Crystal, Symmetry, Theory, Result
C1 K4 O5, P-1, "the learned potential PET-MAD, at its own relaxed structure and not DFT's", relaxed volume (MLIP only) 16.92 Å^3/atom; formation energy from geometry optimization with a machine learning interatomic potential alone -1.594 eV/atom; MLIP E_hull (MLIP-relaxed structure) 38 meV/atom
KLaSiSe4, P21, DFT-r2SCAN, bulk modulus B 20 GPa
Cu1 Se1 Tl1, Cmcm, DFT-r2SCAN, net magnetic moment μ 0.00 Bohr magnetons per atom
Ag1 Al1 As1 Cl7, P6_3mc, r2SCAN+D4, calculated VBM–CBM gap 2.90 eV